HSE06 on r²SCAN geometries run on a-GaZnO (Ga:Zn = 1:1), Zn atom (with a share of the trapped electrons; neighbours O at 1.95 and 2.10 Å; nearest metal Zn at 2.48 Å; 1.43 Å from the defect) at an O vacancy (charge 0; the missing O was bonded to 1 Ga and 3 Zn; nearest metals Zn at 1.4 Å, Zn at 1.8 Å, Zn at 2.1 Å, Ga at 2.2 Å and Ga at 3.5 Å) (remark: such values missed their lab check; a learned potential made the glass; the sign means little, as η is near 1) finished: quadrupole coupling C_Q of ⁶⁷Zn = -31.3 MHz, field-gradient asymmetry η = 0.97
r²SCAN on HSE06 geometries run on HfZrO4 (Pc), La on Zr's site next to interstitial H, polar orthorhombic phase, Hf and Zr in alternate (001) planes, charge -1, spin 1/2, about C1 symmetry, nucleus: La with 8 O at 2.21 to 2.93 Å and 1 H at 2.94 Å, part of the defect, 4.03 Å from the atom with the most spin (remark: this charge is never the stable one) finished: net spin on the atom (in its Voronoi cell) = 0.002 electrons
ωB97M-V/SMD//B3LYP-D4 run on aqueous H2O2 oxidation, with NH3 participating, of the Si–Ge bond in a cluster mimicking SiGe (SiH2(OH)-GeH3), stepwise oxidation mechanism, with 3 additional explicit waters, etchant as a preformed complex at 1 M (remark: this method missed its lab check) finished: electronic energy of the reactant complex relative to the separated reactants = -39.9 kJ/mol, electronic energy of the first transition state relative to the separated reactants (Si-O forms and H transfer) = -13.7 kJ/mol, electronic energy of the intermediate relative to the separated reactants (adduct) = -39.0 kJ/mol, electronic energy of the second transition state relative to the separated reactants (Ge-O forms, Si-Ge breaks, O-O breaks and H transfer) = -19.3 kJ/mol, electronic energy of the product complex relative to the separated reactants = -504.3 kJ/mol
HSE06 on r²SCAN+rVV10 geometries run on anatase TiO2:Mg,Sb (2 Mg and 4 Sb at Ti sites, 12-formula-unit cell), lowest-energy configuration found, zero stress (remark: the same calculation in r2SCAN+rVV10 missed its lab check; these methods wrongly put other TiO2 phases below rutile) finished: energy relative to the rutile phase = 44.9 meV per formula unit
LDA on r²SCAN+rVV10 geometries run on O vacancy at the 180° domain wall on (010) in polar orthorhombic (Pca2₁) Hf0.5Zr0.5O2, tetragonal mode preserved across the wall, polar layers in registry, layered cation order along c, q = 0, defect at (0.25, 0.25, 0.25) in the nonpolar parent cell, 4-fold coordinated O site, one defect per 53 Å² of wall, wall motion with O remaining in its cation tetrahedron (remark: not checked against measurements; may be far too low, as this method favours a form midway through the step) finished: barrier for the wall to step through the defect (easier direction) = 0.051 eV, barrier for the wall to step through the defect (harder direction) = 0.140 eV, barrier for the same area of wall without the defect = 0.080 eV
PBEsol on HSE06 geometries run on AlN, Pd on the Al site (Pd_Al), charge +1, spin 1, about C3v symmetry, nucleus: N with 4 Al at 1.87 to 1.90 Å, 4.79 Å from the atom with the most spin, mean of 6 alike finished: isotropic ¹⁴N hyperfine coupling a = 1.03 MHz, axial ¹⁴N hyperfine coupling b (A∥ = a + 2b) = 0.70 MHz, quadrupole coupling eQVzz/h of ¹⁴N = -0.04 MHz, net spin on the atom (in its Voronoi cell) = 0.025 electrons
r²SCAN run on substitutional P on the Al sublattice at the Al3Sc(111)/N-terminated wurtzite AlN(000-1) coincidence interface, solute coverage 1 atom per 1.16 nm², 4:13 coincidence cell, 13.9° rotation, AlN strained 3.2% and 3.2% (remark: not checked against measurements; an idealized interface, with no sites tried inside the AlN) finished: segregation energy from a substitutional site in bulk Al3Sc (negative if bound) (most stable site) = -1.01 eV
HSE06 (partly with r²SCAN force constants) + T-matrix and Boltzmann transport run on ZnO, Ba on the Zn site (Ba_Zn), uncharged defects at 1E20/cm3, mean over crystal directions (remark: the same calculation in r2SCAN missed its lab check; may not be converged in the phonon mesh) finished: lattice thermal conductivity at 300 K (free paths limited by boundaries to 20 nm) = 8.89 W/(m K), lattice thermal conductivity at 300 K (free paths limited by boundaries to 100 nm) = 14.9 W/(m K), lattice thermal conductivity at 300 K (free paths limited by boundaries to 1000 nm) = 20.7 W/(m K)